First-principles data

[harmonic transition-state theory on rev-vdW-DF2] elementary step CH₂CC* → CH₂* + C2* on Si-terminated RhSi(011) in the MnP structure (b < a < c setting) (remark: this method missed its lab check on barriers): log10 of the forward rate constant in s⁻¹ (200 °C) = 0.4, log10 of the forward rate constant in s⁻¹ (300 °C) = 2.6, log10 of the forward rate constant in s⁻¹ (400 °C) = 4.3, log10 of the backward rate constant in s⁻¹ (300 °C, per site at unit coverages) = 8.1
[PBE0-D3(BJ)//ωB97X-D3(BJ)] gas-phase DEA reaction CHBr + e⁻ → CBr + H⁻ (remark: not checked against measurements; a ground state's spin is unsure): thermochemical threshold energy at 0 K = 2.71 eV
[HSE06 on r²SCAN geometries] amorphous InGaZnO4, Zn atom (with a share of the trapped electrons; neighbours O at 2.08, 2.15, 2.22 and 2.23 Å; nearest metal In at 2.56 Å; 4.61 Å from the defect) at interstitial H (charge -1; as a hydroxyl; nearest metals Ga at 2.3 Å, In at 2.4 Å, Ga at 2.4 Å, Ga at 2.6 Å and In at 3.0 Å) (remark: such values missed their lab check; a learned potential made the glass; metals trap two of the electrons, and in HSE06 such forms are almost never as stable as charge +1; includes a lasting rearrangement of the glass): quadrupole coupling C_Q of ⁶⁷Zn = -13.3 MHz, field-gradient asymmetry η = 0.05
[HSE06-D3//r²SCAN+rVV10] adsorption system of HI on hydroxylated TiO₂(001) (anatase), 4.7 terminal OH nm^-2, undissociated, 0.78 molecules/nm² (remark: not checked against measurements; the real surface's reconstruction is left out; at best metastable, as a reacted form is lower in r2SCAN+rVV10): adsorption energy (negative if bound) = -0.45 eV
[ωB97X-D3(BJ)] gaseous PdF2⁺, quartet, cation of: palladium difluoride (remark: a ground state's spin is unsure): Pd-F distance (center to ligand) = 1.784 Å, F-Pd-F angle = 180 degrees
[PBEsol] MoSi₂, ledge along [1-11] on the (110)-oriented surface, C11b structure, unreconstructed, one layer high, from the vicinal (3 2 -1) surface with terraces 9.8 Å wide, third lowest-energy edge termination in PBEsol at midway chemical potentials, whose least coordinated atom is Mo with 5 neighbours, with 1 fewer Si atom per period than the crystal and its terraces would have, mean over the Si atoms with 8 neighbours within 3.13 Å: outward displacement from the bulk site (normal to the vicinal surface) = -0.03 Å, mean change in its bond lengths from the bulk = -0.2 %
[RPBE//rev-vdW-DF2] the reaction SiH3CH2CHCH2* → SiH2CH2CHCH2* + H* on Si-terminated IrSi(011) (axes b < a < c) (remark: it probably has a faster way to split): energy of the transition state relative to the gas-phase reactant = 0.29 eV
[ωB97X-D3(BJ)] gaseous ReOBr⁻, doublet, anion of: bromooxorhenium: harmonic wavenumber (mode 1 of 3 in ascending order) = 21 cm-1, harmonic wavenumber (mode 2 of 3 in ascending order) = 220 cm-1, harmonic wavenumber (mode 3 of 3 in ascending order) = 1024 cm-1
[r²SCAN + Boltzmann transport with a constant mean free path] SrPdCd₂ (space group Cmcm), r2SCAN-relaxed structure, a < c < b (remark: this method missed its lab check; the mean Hall coefficient's sign depends on the scattering that is assumed; the bands' parts of the mean Hall coefficient nearly cancel, so unequal scattering could change even its sign; so anisotropic that a polycrystal's value can lie far from the mean): ordinary weak-field Hall coefficient at 295 K (negative if electron-like) (field along a) = -0.824 ×10⁻¹⁰ m³/C, ordinary weak-field Hall coefficient at 295 K (negative if electron-like) (field along b) = -0.647 ×10⁻¹⁰ m³/C, ordinary weak-field Hall coefficient at 295 K (negative if electron-like) (field along c) = 1.20 ×10⁻¹⁰ m³/C, ordinary weak-field Hall coefficient at 295 K (negative if electron-like) (averaged over directions) = -0.090 ×10⁻¹⁰ m³/C
[LAK with a full core hole on r²SCAN geometries] a-InGaZnO (In:Ga:Zn = 3:1:2), O atom (neighbours Zn at 1.79 Å (which has 3 O), In at 2.06 Å (5 O), In at 2.06 Å (5 O); 3.19 Å from the defect) at an O vacancy (charge +2; the missing O was bonded to 2 In, 1 Ga and 1 Zn; nearest metals In at 2.1 Å, In at 2.3 Å, Ga at 2.4 Å, Zn at 2.9 Å and Ga at 3.3 Å), convolved with a 1 eV broadening function, energies calibrated on the observed peak of ZnO (remark: such values missed their lab check; a learned potential made the glass; includes a lasting rearrangement of the glass): onset of the O K-edge absorption (where the cross-section reaches 0.25 Mb) = 531.47 eV, centroid of the O K-edge absorption (over 528 to 548 eV) = 538.44 eV, peak energy of the O K-edge absorption (1st of 2 peaks) = 533.3 eV, peak energy of the O K-edge absorption (2nd of 2 peaks) = 540.7 eV
[r²SCAN on r²SCAN+rVV10 geometries] a free-standing (011) film of 8 cation layers cut from polar orthorhombic (Pca21) Hf0.5Zr0.5O2, polar axis c, Hf and Zr in alternate planes, with 1 × (O²⁻ added on the positive face and O²⁻ taken off on the negative face) per 37 Å² cell (remark: not checked against measurements; includes the effect of the field from its faces' net charge; it may have no barrier to the lower form; rough, as the bare film leaves this phase; only metastable): energy change from the bare film (per pair of charges put on the faces, negative if favorable) = 1.831 eV
[ωB97M-V//ωB97X-D3(BJ)] gas-phase dissociative electron attachment e⁻ + W(iPr)F5 → WF5 + iPr⁻ (remark: not checked against measurements): thermochemical threshold energy at 0 K = 2.07 eV
[rev-vdW-DF2//r²SCAN+rVV10] α-AlF3(01-12) with one added AlF3 unit, reaction Al(hfac)3* → Al(hfac)3(g) at the added Al atom (originally bonded to 5 F), 1.92 nm² cell (remark: not checked against measurements; a state may be metastable): desorption energy of the etch product = 2.52 eV
[r²SCAN+rVV10] unsupported (100) nanosheet comprising 6 cationic layers of orthorhombic Pca21-HfO₂, polar axis: c, biaxial strain: +3%, adsorbates: none (remark: not checked against measurements; it may have no barrier to the lower form; only metastable; the k-mesh can miss a band edge): ionisation energy (mean of both faces) = 7.42 eV, electron affinity (mean of both faces) = 2.98 eV, calculated band gap (counting any surface states) = 4.44 eV
[optB86b-vdW on r²SCAN geometries] ZrN (space group Fm-3m), vacancy-assisted zinc migration, substitutional on the N site, paired with V_N (remark: the same calculation in r2SCAN missed its lab check): activation energy of diffusion at a fixed vacancy concentration = 2.93 eV
[optB88-vdW//rev-vdW-DF2] CHCCHCO(ads) → CCCHCO(ads) + H(ads) on Si-terminated CoSi₂(111) (remark: not checked against measurements): reaction energy (each species adsorbed separately) = 0.78 eV
[HSE06] zinc-blende SiGe, silicon-site rhodium, atomically ordered alloy, net magnetization 1 μB/cell (q = 0), 0 μB/cell (q = -1) (remark: the same atoms are lower as another defect; from an extrapolated curve; such barriers missed their lab check, and real ones can be far lower): classical capture barrier from the configuration-coordinate curves (electron capture at charge 0) = 0.03 eV
[ωB97M-V//r²SCAN+rVV10] amorphous SiO2 with 4.1 OH per nm², reaction O-H* + (O)2AlCl* → (O)3Al* + HCl (later ligand exchange; following O-H* + AlCl3 → O-AlCl2* + HCl and then O-H* + O-AlCl2* → (O)2AlCl* + HCl; the grafted Al is bonded to two O and one OH of the surface), 1.45 nm² cell (remark: not checked against measurements; one patch of a glass that a learned potential made): reaction energy (to the separated products) = 1.44 eV, reaction energy (to the separated products, at the best site found) = 1.36 eV, reaction energy (to the adsorbed products, before desorption) = 1.02 eV, desorption energy of the gaseous product = 0.42 eV
[binary-encounter-Bethe (BEB) theory on Hartree-Fock orbitals with an ωB97M-V threshold] gaseous Ni(CO)3, name: tricarbonylnickel (remark: not checked against measurements; its ionization threshold is unsure; Hartree-Fock's electronic state may differ from DFT's): peak total electron-impact ionization cross section = 10.9 Å², electron energy at the peak of the ionization cross section = 110 eV
[harmonic transition-state theory on r²SCAN+rVV10//rev-vdW-DF2] Al(CH₃)Cl₂(ads) → Al(CH₃)Cl(ads) + Cl(ads) on the Ru(0001) surface (remark: the same calculation in rev-vdW-DF2 missed its lab check on barriers; a bond is so stretched that an adsorbate may be little more than its pieces; the path may not begin at the reactant's pose; no saddle, as the path falls straight to the products): log10 of the forward rate constant in s⁻¹ (200 °C) = 11.0, log10 of the forward rate constant in s⁻¹ (300 °C) = 11.2, log10 of the forward rate constant in s⁻¹ (400 °C) = 11.3
[r²SCAN+rVV10] a C dangling bond (backed by three Si) near the interface of SiO2 on 4H-SiC(1-100), 0.2 Å into the 4H-SiC from interface 1, total charge 0, reaction: C• + H2 → C-H + H (remark: one path at one site in one model; the same calculation in HSE06 missed its lab check): forward barrier = 0.50 eV, reverse barrier = 0.40 eV, reaction energy (final less initial state) = 0.09 eV
[r²SCAN+rVV10//rev-vdW-DF2] tmeda adsorbed on Co/Si-terminated CoSi(100) precovered with 15.4 Si per nm², 1.56 nm² cell, tmeda: tetramethylethylenediamine (remark: the same calculation in rev-vdW-DF2 missed its lab check on clean surfaces; the surface itself rearranges; an adsorbed state may be short-lived; the layer is metastable; the slab's lower magnetic state isn't used; the clean surface's cell may differ in width): change in adsorption energy from the clean surface (positive if weaker) = 0.94 eV
[ωB97X-D3(BJ)] transition state of the gas-phase reaction MoO2Br2 + Si(OH)2(OSiH3)2 → MoO2(OSi(OH)(OSiH3)2)Br + HBr, singlet path; second reactant: a molecular model of a geminal silanol; surface modeled: silica (remark: another of the model's groups binds in the highest saddle, which may lie too low): magnitude of the imaginary frequency = 625 cm-1, Mo-H distance (additional bond between the two reactants) = 2.54 Å, Mo-H Mayer bond order (additional bond between the two reactants) = 0.12, total Hirshfeld charge on the first reactant's atoms = 0.04 e
[PBE0-D3(BJ)] gas-phase reaction RhBr → Rh + Br (remark: not checked against measurements; spin-orbit coupling is treated only roughly; a ground state's spin is unsure): bond dissociation enthalpy at 298 K = 331.2 kJ/mol, reaction entropy at 298 K and 1 bar = 94 J/(mol K)